Calculated properties

* AcBiOS2 in P4/nmm, No. 129: HSE calculated energy gap 1.3 eV
* barium chloride in R-3m, No. 166: DD-RSH-CAM with spin-orbit coupling calculated energy gap 8.7 eV
* MoN5Ti3 in P21/m, No. 11: r²SCAN calculated energy gap 0.0 eV
* Fe2Ni7O16Si3 in R3m, No. 160: r²SCAN calculated energy gap 1.1 eV
* trifluoroborane in P212121, No. 19: GW (G₀W₀@r²SCAN) calculated energy gap 14.5 eV
* Bi6WO12 in R-3: HSE calculated energy gap 3.3 eV
* aluminum oxide in P2/m, No. 10: HSE calculated energy gap 6.2 eV [lab value: Al2O3 (α (sapphire), R-3c): band gap = 8.8 eV]
* ZrOS in P213: HSE calculated energy gap 3.5 eV
* AuBiCs2 in Cmcm, No. 63: HSE calculated energy gap 0.9 eV
* Mg3PSb in R3c, No. 161: r²SCAN+rVV10 calculated energy gap 0.7 eV
* thorium diselenide in Pnma, No. 62: HSE calculated energy gap 1.2 eV
* NbOs3Si2Zr3 in P-62m, No. 189: r²SCAN calculated energy gap 0.0 eV
* AsFZr in P1, No. 1: r²SCAN+rVV10 calculated energy gap 0.0 eV
* beryllium fluoride in P21/c, No. 14: r²SCAN0 calculated energy gap 11.9 eV
* BaCaO5Pd2 in P-1, No. 2: r²SCAN calculated energy gap 0.7 eV
* AlCrFeScTe6 in Cm, No. 8: r²SCAN+rVV10 calculated energy gap 0.6 eV